DFT results

* clinopyroxene MgGeO3 (C2/c), at 3 GPa: PBEsol+D3(BJ) directionally averaged hole effective mass (harmonic mean) 1.880 mₑ